Relaxed structures from a DFT study of the asymmetric 35.4° grain boundary (1 -4 1)/(-11 -4 5) (Σ27) in L12 Al3Li

They can include metastable forms and reference structures, such as a clean host or a free molecule. Learned potentials proposed many of the starting structures, and made any amorphous part.

A form of the boundary (306 Al and 102 Li atoms), relaxed in r2SCAN:
408
Lattice="13.2696 0 0.0136 -6.0317 15.3541 -0.0016 -6.3887 3.9738 32.872" pbc="T T T"
Li 7.833 2.564 0.01
Al 9.048 5.122 0.016
Li -3.016 7.677 0
Li -0.595 12.79 0.002
Al -0.607 1.846 0.477
Al 0.602 4.406 0.474
Al 1.809 6.965 0.479
Al 3.013 9.517 0.464
Al 4.227 12.08 0.456
Al 5.43 14.642 0.463
Li 4.219 1.142 0.943
Al 7.844 8.807 0.941
Li -4.219 11.374 0.933
Al -3.009 13.934 0.94
Al 5.429 3.704 0.964
Li 6.634 6.254 0.958
Al 9.05 0.427 1.41
Al 10.245 2.99 1.411
Al -1.807 5.541 1.416
Al -0.603 8.098 1.413
Al 0.606 10.648 1.402
Al 1.814 13.219 1.399
Al 1.81 2.273 1.892
Li 3.024 4.847 1.906
Al 4.229 7.387 1.897
Li 5.434 9.944 1.875
Al 6.648 12.525 1.88
Li -5.427 15.076 1.882
Al -0.61 14.355 2.349
Al 6.631 1.554 2.365
Al 7.835 4.119 2.378
Al 9.05 6.68 2.365
Al -3.01 9.23 2.364
Al -1.804 11.793 2.354
Al 11.466 0.857 2.811
Li -0.594 3.415 2.836
Al 0.619 5.953 2.837
Li 1.813 8.509 2.837
Al 3.027 11.078 2.797
Li 4.227 13.654 2.805
Al 4.232 2.713 3.302
Al 5.432 5.255 3.348
Al 6.637 7.808 3.315
Al 7.864 10.39 3.269
Al -4.202 12.954 3.28
Al -3.008 15.513 3.302
Li 0.618 12.222 3.716
Li 9.04 1.967 3.783
Al 10.263 4.551 3.76
Li -1.803 7.071 3.776
Al -0.607 9.641 3.775
Al 1.798 14.765 3.774
Al 0.597 1.268 4.241
Al 1.843 3.833 4.249
Al 4.237 8.941 4.245
Al 5.448 11.543 4.191
Al 3.06 6.417 4.323
Al 6.651 14.112 4.252
Al 6.607 3.088 4.732
Li 7.862 5.708 4.717
Li -3.024 10.795 4.706
Al -1.821 13.411 4.748
Li -0.593 15.898 4.715
Al 9.032 8.22 4.755
Al 1.837 10.083 5.145
Al 4.224 15.167 5.14
Al 11.477 2.401 5.151
Al -0.641 4.935 5.248
Al 0.615 7.496 5.186
Al 3.014 12.646 5.164
Li 6.727 9.425 5.548
Al 3.087 1.696 5.63
Al -5.384 11.984 5.591
Al 5.474 6.868 5.722
Li -4.226 14.536 5.651
Li 4.199 4.275 5.821
Al 9.048 3.582 6.027
Al -0.605 11.29 5.989
Al -1.89 8.581 6.098
Al 0.61 13.771 6.108
Al 7.761 0.939 6.179
Al -3.057 6.091 6.203
Al 4.272 10.582 6.405
Li 0.636 2.805 6.477
Al 1.756 5.394 6.497
Li 5.466 13.164 6.583
Al -6.677 15.706 6.789
Al 6.64 4.668 6.977
Li 3.023 7.992 7.016
Al -3.121 12.458 7.051
Li 10.107 1.407 7.205
Al 5.392 2.039 7.17
Al -4.303 9.759 7.157
Al -1.753 14.831 7.241
Al 7.87 7.193 7.324
Al 0.428 9.134 7.284
Al 2.979 14.124 7.474
Al -2.006 4.005 7.626
Li -0.595 6.405 7.562
Li 1.652 11.682 7.647
Al 6.712 11.195 7.848
Al 5.621 8.738 7.858
Al -4.077 16.092 7.87
Al -1.877 10.392 8.155
Al -5.37 13.682 8.194
Al 7.834 2.691 8.263
Li 5.175 6.272 8.565
Al 2.91 4.73 8.76
Li 0.526 14.445 8.945
Li 0.466 3.454 9.001
Al -3.175 6.626 9.025
Li 4.199 11.124 9.008
Al -1.764 1.844 9.251
Al 7.677 5.268 9.439
Al 1.757 9.579 9.401
Al -1.847 12.959 9.447
Li 5.363 14.363 9.391
Al 5.321 3.678 9.459
Al -0.88 8.235 9.482
Al -4.294 11.404 9.527
Li 2.949 15.944 9.485
Al 2.893 2.269 9.85
Li 1.579 6.92 10.006
Al 4.06 8.428 10.026
Al 6.552 9.913 10.12
Al -5.576 16.079 10.07
Al 2.805 13.25 10.213
Li 10.053 4.014 10.314
Al -0.856 5.543 10.293
Al 0.467 11.786 10.449
Al -4.287 8.765 10.581
Li -0.728 16.482 10.64
Al 7.678 2.594 10.813
Al -1.982 10.347 10.78
Al -3.147 15.032 10.824
Al 6.48 7.318 10.892
Al 4.028 5.87 11.045
Al -5.595 13.532 11.02
Al 1.643 4.415 11.233
Al 5.277 12.128 11.296
Al -0.73 2.959 11.467
Li 2.879 10.669 11.529
Al 10.161 1.513 11.65
Al 0.414 9.191 11.671
Al 1.651 15.321 11.731
Al 8.889 6.202 11.777
Li -2.036 7.677 11.813
Al -0.733 13.92 11.845
Li 6.443 4.746 11.994
Al -3.182 12.469 11.994
Al 4.081 3.261 12.156
Al -5.529 10.998 12.248
Li 1.662 1.819 12.373
Al 5.209 9.47 12.412
Al 2.828 7.992 12.499
Al -6.784 15.679 12.514
Al 0.412 6.547 12.64
Li 4.05 14.253 12.644
Al -1.998 5.078 12.786
Al 1.643 12.76 12.816
Al 8.895 3.626 12.982
Li -0.752 11.334 13.027
Al -3.211 9.827 13.147
Al 6.442 2.122 13.161
Al -1.974 16.011 13.246
Li 7.678 8.342 13.254
Al 5.254 6.861 13.43
Al -4.373 14.552 13.417
Li 2.848 5.402 13.587
Al -6.786 13.097 13.607
Al 0.441 3.952 13.77
Al 4.089 11.642 13.785
Li -1.961 2.488 13.959
Al 1.656 10.152 13.968
Al -0.779 8.688 14.1
Al 2.847 16.363 14.085
Al -3.206 7.198 14.236
Li 0.442 14.876 14.242
Al 7.665 5.74 14.359
Al -1.973 13.44 14.374
Al 5.26 4.265 14.533
Li -4.364 11.974 14.588
Al 2.859 2.791 14.692
Al 6.474 10.487 14.725
Li 4.05 8.996 14.883
Al -5.594 16.673 14.862
Al 1.631 7.53 15.018
Al -7.994 15.22 15.028
Li -0.78 6.066 15.161
Al 2.867 13.758 15.192
Al -3.183 4.609 15.338
Al 0.462 12.29 15.357
Li 7.674 3.137 15.486
Al -1.968 10.828 15.501
Al -4.396 9.346 15.647
Al -0.772 17.01 15.664
Al 6.465 7.864 15.79
Li -3.176 15.543 15.81
Al 4.05 6.386 15.946
Al -5.581 14.086 15.992
Al 1.651 4.929 16.121
Li 5.289 12.614 16.134
Al -0.763 3.461 16.291
Al 2.871 11.143 16.301
Al -3.178 1.992 16.439
Li 0.441 9.669 16.439
Al -2.022 8.185 16.583
Al 1.612 15.867 16.593
Li -4.44 6.714 16.75
Al -0.802 14.399 16.763
Al 6.43 5.242 16.892
Al -3.201 12.942 16.938
Li 4.025 3.785 17.074
Al -5.616 11.464 17.094
Al 1.621 2.318 17.22
Al 5.245 9.982 17.237
Al 2.818 8.5 17.383
Li -6.824 16.191 17.398
Al 0.388 7.038 17.527
Al 4.032 14.719 17.546
Al -2.018 5.57 17.692
Li 1.629 13.261 17.723
Al 8.844 4.108 17.856
Al -0.782 11.798 17.866
Al 6.443 2.655 18.022
Li -3.201 10.332 18.001
Al -5.625 8.841 18.159
Al -2.01 16.536 18.192
Li 5.213 7.354 18.296
Al -4.411 15.063 18.351
Al 2.822 5.887 18.51
Al -6.815 13.587 18.525
Li 0.407 4.452 18.642
Al 4.056 12.13 18.648
Al -1.997 2.965 18.799
Al 1.628 10.64 18.784
Al -0.807 9.176 18.916
Li 2.81 16.84 18.925
Al -3.24 7.686 19.099
Al 0.408 15.376 19.114
Al 7.636 6.231 19.277
Li -1.999 13.926 19.297
Al 5.222 4.776 19.467
Al -4.405 12.467 19.454
Al 2.823 3.317 19.638
Li -6.829 10.986 19.63
Al 4.06 9.501 19.737
Al -5.593 17.206 19.723
Li 1.602 7.993 19.857
Al -8.046 15.702 19.902
Al -0.794 6.568 20.068
Al 2.847 14.25 20.098
Li -3.201 5.075 20.24
Al 0.437 12.781 20.244
Al 7.634 3.649 20.37
Al -1.978 11.336 20.385
Al -4.359 9.858 20.472
Li -0.813 17.509 20.511
Al 6.378 8.33 20.636
Al -3.231 16.067 20.728
Al 4.031 6.859 20.89
Li -5.593 14.582 20.89
Al 1.582 5.408 21.038
Li 2.885 11.651 21.071
Al -8.039 13.125 21.106
Al -0.802 4.006 21.153
Al 0.435 10.137 21.213
Al -9.312 17.814 21.234
Li -2.03 8.659 21.355
Al 1.58 16.369 21.417
Al -4.428 7.2 21.588
Al -0.794 14.913 21.651
Al -3.179 13.458 21.838
Al 6.444 5.796 21.864
Al -5.631 12.01 21.992
Al 3.997 4.296 22.06
Al 2.831 8.981 22.104
Al -6.829 16.734 22.071
Li 1.577 2.846 22.244
Al 5.136 10.563 22.303
Al 0.382 7.541 22.435
Al 1.705 13.785 22.591
Li -9.204 15.314 22.57
Al -1.956 6.078 22.67
Al 6.426 3.249 22.814
Al -5.702 9.414 22.764
Al -3.211 10.9 22.858
Li -0.73 12.408 22.878
Al -2.044 17.058 23.034
Li -2.1 3.384 23.399
Al 2.696 6.368 23.437
Al 5.143 7.924 23.357
Al 1.729 11.093 23.402
Al -6.827 14.06 23.445
Al -4.472 15.65 23.425
Li -4.513 4.965 23.493
Al -0.907 9.748 23.483
Al 2.613 17.484 23.633
Li 0.323 4.883 23.939
Li -3.35 8.204 23.876
Al 4.024 12.702 23.859
Li 0.384 15.874 23.883
Al -2.061 14.598 24.124
Li -4.325 13.056 24.319
Al -6.985 16.636 24.621
Al 6.219 5.646 24.69
Al 2.726 8.936 24.729
Al 4.926 3.236 25.014
Al -5.863 8.133 25.036
Al -4.771 10.59 25.026
Li -0.803 7.646 25.237
Li 1.444 12.923 25.322
Al 2.856 15.323 25.258
Al -2.13 5.204 25.409
Al 2.603 4.497 25.643
Al 0.422 10.194 25.6
Al -7.02 12.135 25.56
Al 5.152 9.569 25.727
Al -4.543 17.289 25.714
Li -9.258 17.921 25.679
Al 3.97 6.87 25.833
Li -2.174 11.336 25.868
Al -5.791 14.66 25.907
Al 7.527 3.622 26.095
Li -4.617 6.164 26.301
Al -0.907 13.934 26.387
Li 0.213 16.523 26.407
Al -3.423 8.746 26.479
Al 3.907 13.237 26.681
Al -6.912 18.389 26.705
Al 0.24 5.557 26.776
Al 2.74 10.746 26.786
Al 1.455 8.038 26.895
Al -8.199 15.746 26.857
Li -3.35 15.053 27.063
Li 5.075 4.792 27.233
Al -4.624 12.46 27.162
Al 6.233 7.344 27.293
Li -5.878 9.903 27.336
Al -2.238 17.632 27.254
Al 1.49 14.393 27.636
Al -3.375 4.161 27.744
Al -2.165 6.682 27.72
Al -0.988 9.245 27.739
Al 0.234 11.832 27.698
Al -10.627 16.927 27.733
Al 2.67 5.917 28.136
Al -8.182 11.108 28.129
Li 1.442 3.43 28.169
Li 3.873 8.533 28.178
Li -7.013 13.62 28.167
Al -5.758 16.24 28.151
Al -5.801 5.216 28.632
Al -3.388 10.387 28.639
Al -2.211 12.911 28.561
Al -0.994 15.495 28.635
Al 0.252 18.06 28.643
Al -4.599 7.785 28.693
Al -0.949 4.563 29.11
Al 1.456 9.687 29.109
Li 2.652 12.257 29.108
Al -9.414 14.777 29.124
Li -8.191 17.361 29.1
Li 0.231 7.106 29.168
Al -4.583 14.072 29.536
Al 3.858 3.815 29.582
Al 5.051 6.374 29.603
Al -7.015 8.938 29.615
Al -5.788 11.52 29.569
Al -3.383 16.615 29.582
Li -0.963 10.819 30.047
Al 0.23 13.374 30.047
Li 1.443 15.913 30.048
Li -3.377 5.674 30.079
Al -2.178 8.25 30.087
Al -10.617 18.471 30.073
Al 1.459 4.973 30.535
Al 2.654 7.535 30.53
Al 3.86 10.097 30.52
Al -8.201 12.648 30.519
Al -6.986 15.209 30.506
Al -5.781 17.774 30.519
Li 6.276 4.252 31.002
Al -5.799 6.803 31.004
Li -4.585 9.384 31.009
Al -3.379 11.941 30.987
Li -2.175 14.481 30.978
Al -0.961 17.055 30.992
Al -0.965 6.109 31.485
Al 0.243 8.68 31.482
Al 1.452 11.23 31.47
Al 2.656 13.787 31.468
Al -9.396 16.338 31.473
Al -8.201 18.901 31.474
Al 3.858 5.394 31.944
Al -6.995 10.521 31.943
Li -5.785 13.074 31.926
Al -4.58 15.624 31.92
Li -3.37 18.186 31.941
Li 5.068 7.954 31.951
Al -4.581 4.686 32.421
Al -3.377 7.248 32.428
Al -2.164 9.811 32.42
Al -0.96 12.363 32.405
Al 0.247 14.922 32.41
Al 1.456 17.482 32.407
Al 0.246 3.974 32.872
Al -8.199 14.205 32.868
